Simulation summary

r2SCAN predicts that Σ5 (210)[001] symmetric tilt grain boundary of Cu3Au-type Al3Sc with substitutional S on Al sites (2.68 solutes per nm² of boundary) (remark: the solute changed the boundary's structure) has a minimum S-Al internuclear distance of 2.27 Å, a minimum S-Sc internuclear distance of 2.72 Å, a S solute Bader net charge of -1.79 e and a normal expansion relative to the clean grain boundary of 0.04 Å.
r2SCAN predicts that the Cu_Al–S_Al pair (with S off-center) in aluminium (Al) in Fm-3m (separated by 5.08 Å, their lattice sites by 4.88 Å, no host atom adjacent to both, 3 Al around S, 108-site supercell) has a shortest sulfur-aluminum distance of 2.37 Å and an off-centre shift of sulfur relative to its lattice site of 0.70 Å.